Simulation summary

crystal; functional; remark; adatom–Pd bond length (shortest) at the lowest-barrier diffusion transition state [Å]; saddle-point height over the outermost atom of the clean surface, lowest-energy hopping path [Å]; Bader charge at the transition state of the lowest-barrier hop [e]; absolute value of the Hirshfeld-projected spin moment on the adatom, easiest-hop TS [Bohr magnetons]
individual Os atom on the (111) surface of Pd; GGA-PBEsol; functionals disagree on its spin; 2.37; 1.66; 0.24; 2.53